First-principles data

crystal  symmetry  case  theory  remark  result
MgO  Fm-3m, cubic  Au substitutional on Mg (Au_Mg), charge -1, atom: Mg with 6 O at 1.93 to 2.12 Å, 4.3 Å from the defect  HSE06 ΔSCF on r2SCAN geometries  such values missed their lab check, which had only other elements; the frozen core may make Mg's shifts 10 to 20% too large  core-level Mg 2p binding-energy shift (relative to the perfect crystal) -0.74 eV
zinc-blende GaAs  -  H–Mg defect pair (H_i–Mg_Ga), charge 0, atom: Mg with 1 H at 1.93 Å and 3 As at 2.48 to 2.51 Å, part of the defect  PBEsol ΔSCF on r2SCAN geometries  such values missed their lab check, which had only other elements; one k-point can split like atoms by about 0.3 eV; the frozen core may make Mg's shifts 10 to 20% too large  core-level Mg 2p binding-energy shift (relative to Mg on Ga's site at charge -1) 0.73 eV
wurtzite GaN  P63mc, hexagonal  Sn–Mg defect pair (Sn_Ga–Mg_Ga), charge 0, atom: Mg with 4 N at 2.01 to 2.06 Å, part of the defect  HSE06 ΔSCF on r2SCAN geometries  such values missed their lab check, which had only other elements; the frozen core may make Mg's shifts 10 to 20% too large  core-level Mg 2p binding-energy shift (relative to Mg on Ga's site at charge -1) 0.45 eV
h-BN  -  Mg–B defect pair (Mg_B–B_N), at the measured lattice, charge +3, atom: Mg with 3 N at 2.11 to 2.19 Å and 4 B at 2.36 to 2.57 Å, part of the defect  r2SCAN ΔSCF  such values missed their lab check, which had only other elements; the frozen core may make Mg's shifts 10 to 20% too large  core-level Mg 2p binding-energy shift (relative to Mg on B's site at charge -1) 7.16 eV; initial-state part of the Mg 2p shift (relative to Mg on B's site at charge -1) 7.25 eV; final-state (screening) part of the Mg 2p shift (relative to Mg on B's site at charge -1) -0.09 eV